Calculated properties

An O atom (neighbours Zn at 1.98 Å (which has 5 O), In at 2.02 Å (5 O), In at 2.15 Å (6 O); 3.02 Å from the defect) at an O vacancy (charge 0; the missing O was bonded to 2 In and 1 Ga; nearest metals Ga at 1.6 Å, In at 1.9 Å, In at 2.6 Å, Zn at 2.7 Å and Zn at 2.9 Å) in amorphous oxide with a metal composition of In:Ga:Zn = 2:1:1 was studied in DFT-r2SCAN (remark: not checked against measurements; a learned potential made the glass; with the core hole its sign may differ), where its initial-state O 1s core-level binding energy shift relative to the O average in the defect-free film equals -0.30 eV and its initial-state contribution to the O 1s binding energy shift, referenced to the same atom with no defect present equals 0.30 eV. monoclinic (P21/c) ZrO2 with Sr on 3.12% of the cation sites and compensating vacancies on 1.56% of the O sites (clamped to the polar phase's (001) plane at +1% biaxial strain, in its own lowest orientation, one quasi-random Zr31SrO63 cell) was studied in DFT-PBEsol (remark: not checked against measurements), where its shortest lattice parameter of the pseudocubic cell equals 5.106 Å, its intermediate axis length of the pseudocubic unit cell equals 5.261 Å and its pseudocubic long-axis length equals 5.319 Å. The reaction Si-O + H2O → Si-OH + H-O of one molecule with one Si-O bond in amorphous phase of Zn2SiO4 (at one 1.62 Å bond of the attacked SiO4 unit, selected for low transition-state energy, the leaving O bound to 1 Si and 2 Zn at 95° and 142° from the bond) was studied in r²SCAN+rVV10 (remark: this method missed its lab check on reaction energies; a learned potential made the glass; other bonds change too; the search is unsure in glasses with a metal; the attacked bond doesn't fully break; includes a lasting rearrangement of the glass), where its reaction free energy (25 °C, 1 bar of each gas) equals 0.07 eV, its reaction free energy (400 °C, 1 bar of each gas) equals 0.70 eV and its reaction free energy (900 °C, 1 bar of each gas) equals 1.51 eV. the fragmentation of gaseous RuI2(CO)2⁺ to RuI(CO)2⁺ and a neutral I atom was studied in ωB97M-V//ωB97X-D3(BJ) (remark: not checked against measurements), where its E_diss at 0 K equals 1.69 eV.